Simulation summary

| crystal | symmetry | case | theory | remark | result |
|---|---|---|---|---|---|
| ZnIr2Te4 | #227 | - | r²SCAN | - | mass density 8.958 g/cm³; average nearest-neighbor distance 2.671 angstrom; unit-cell edge length a 11.25 angstrom; mean Te-site bond distance (CN = 4) 2.676 angstrom |
| VAg | Pmma | - | PBEsol | - | lowest optical phonon frequency at Γ (imaginary shown as negative) 79.85 cm^-1 |
| Cs2H2FI3 | Fmm2 | - | optB88-vdW | - | orientationally averaged effective hole mass (harmonic average) 0.669 m_e |
| BaFeO3 | #221 | (001) in-plane biaxial strain of -2.25%, no out-of-plane cell relaxation | PBEsol | - | lowest optical phonon frequency at Γ (imaginary shown as negative) 185.8 cm^-1 |
| K6Au4BrCl | #139 | - | HSE06 | - | calculated E_g 0.58 eV |
| BeH2 | #122 | under uniaxial strain of -2.4% in the [100] direction | PBEsol on HSE06 bands + SOC | - | isotropically averaged electron mobility μ_e at 300 K 204.5 cm²/(V s); electron mobility along the stress direction at 300 K 182.4 cm²/(V s); mean electron mobility transverse to the applied stress at 300 K 215.6 cm²/(V s); hole mobility μ_h at 300 K (averaged over directions) 64.31 cm²/(V s); hole mobility parallel to the applied stress at 300 K 59.01 cm²/(V s); average hole mobility perpendicular to the stress at 300 K 66.96 cm²/(V s) |
| Ti3Cu2NiGaAl2 | Amm2 | - | SevenNet-0 (machine-learned potential) | doubtful: it relaxed to a cell whose proportions differ from the given one's by over 8% | formation energy from the elements -0.45 eV per atom |
| AuPd2Sn | #123 | using the AuAg2Sn cell parameters | PBEsol+DMFT | - | largest screened d-shell local moment in the paramagnetic phase 0.018 Bohr magnetons; largest unscreened (instantaneous) d-shell local moment 0.661 Bohr magnetons; quasiparticle mass enhancement 1/Z 1.024 |